[hybrid DFT (HSE06)] CsKTl2Cl4 (I4/mmm): calculated E_g (direct) = 3.20 eV
[DFT (PBE)] MnCr(BO3)2 (P-1): calculated E_g (direct) = 0.61 eV
[DFT (r2SCAN)] KCu2F5 (I4/mmm): calculated E_g (direct) = 1.21 eV
[hybrid DFT (HSE06)] Li2CaTiO4 (I-42m): calculated E_g (direct) = 6.25 eV
[hybrid DFT (HSE06)] Pb3(AsO4)2 (C2): calculated E_g (direct) = 4.78 eV
[hybrid DFT (HSE06)] K2PtBr4 (P4/mmm): calculated E_g (direct) = 2.76 eV
[hybrid DFT (HSE06)] LiPO3 (Pbcm): calculated E_g (direct) = 8.03 eV
[hybrid DFT (HSE06)] HgZn2FeS4 (P-4m2): calculated E_g (direct) = 2.42 eV
[DFT (r2SCAN)] α-LiAlO2 (R-3m): calculated E_g (direct) = 7.63 eV
[hybrid DFT (HSE06)] RbScTiO4 (I-4): calculated E_g (direct) = 5.80 eV
[hybrid DFT (HSE06)] H2Br3 (P-1): calculated E_g (direct) = 3.50 eV
[hybrid DFT (HSE06)] Tm2LuScO6 (R3) (remark: 4f levels left out): calculated E_g (direct) = 6.29 eV